Computed values

We ran DFT (r2SCAN) on Ag4Sb (space group I4/m) and found that its width of the energy range where the principal components of Re ε differ in sign is 0.00 eV and its average interband ε₂ between 800 and 2500 nm is 40.
When Ca3RhGa3 (space group C2/m) is calculated with DFT (r2SCAN), the width of the energy range where the principal components of Re ε differ in sign is 0.00 eV and the average interband ε₂ between 800 and 2500 nm is 29.
When tetragonal IrPdAl2 (space group No. 123) is calculated with DFT (r2SCAN), the width of the energy range where the principal components of Re ε differ in sign is 0.00 eV and the average interband ε₂ between 800 and 2500 nm is 18.
We ran DFT (r2SCAN) on tetragonal Mg4Ir2Au (space group No. 139) and found that its width of the energy range where the principal components of Re ε differ in sign is 0.72 eV and its average interband ε₂ between 800 and 2500 nm is 21.
We ran DFT (r2SCAN) on orthorhombic Sr2Ag4Zn5 (space group No. 69) and found that its width of the energy range where the principal components of Re ε differ in sign is 0.00 eV and its average interband ε₂ between 800 and 2500 nm is 31.
When monoclinic ordered AuIn0.5Al0.5 (space group No. 11) is calculated with DFT (r2SCAN), the width of the energy range where the principal components of Re ε differ in sign is 0.00 eV and the average interband ε₂ between 800 and 2500 nm is 55.
When tetragonal Y2Pd3PtGa4 (space group No. 115) is calculated with DFT (r2SCAN), the width of the energy range where the principal components of Re ε differ in sign is 0.00 eV and the average interband ε₂ between 800 and 2500 nm is 43.
We ran r2SCAN+rVV10 on tetragonal Ca4Pd3Sb8 (space group No. 115) and found that its width of the energy range where the principal components of Re ε differ in sign is 0.00 eV and its average interband ε₂ between 800 and 2500 nm is 38.
When monoclinic Y3IrZn3 (space group No. 12) is calculated with DFT (r2SCAN), the width of the energy range where the principal components of Re ε differ in sign is 0.00 eV and the average interband ε₂ between 800 and 2500 nm is 38.
We ran DFT (r2SCAN) on V4SiC2S (space group P-6m2) and found that its width of the energy range where the principal components of Re ε differ in sign is 0.00 eV and its average interband ε₂ between 800 and 2500 nm is 45.
When orthorhombic Mg6Pd5Cu (space group No. 71) is calculated with DFT (r2SCAN), the width of the energy range where the principal components of Re ε differ in sign is 0.00 eV and the average interband ε₂ between 800 and 2500 nm is 13.
We ran DFT (r2SCAN) on tetragonal Sc4Ag3Ga (space group No. 123) and found that its width of the energy range where the principal components of Re ε differ in sign is 0.00 eV and its average interband ε₂ between 800 and 2500 nm is 24.
When hexagonal Mn4AuAlC2 (space group No. 187) is calculated with DFT (r2SCAN), the width of the energy range where the principal components of Re ε differ in sign is 0.00 eV and the average interband ε₂ between 800 and 2500 nm is 47.
We ran DFT (r2SCAN) on orthorhombic InSe2 (space group No. 63) and found that its width of the energy range where the principal components of Re ε differ in sign is 0.41 eV and its average interband ε₂ between 800 and 2500 nm is 5.7.
We ran DFT (r2SCAN) on tetragonal AuGaAl (space group No. 129) and found that its width of the energy range where the principal components of Re ε differ in sign is 0.00 eV and its average interband ε₂ between 800 and 2500 nm is 20.
We ran r2SCAN+U on SrTi2Nb2O6 (space group P4/mmm) and found that its width of the energy range where the principal components of Re ε differ in sign is 0.33 eV and its average interband ε₂ between 800 and 2500 nm is 9.7.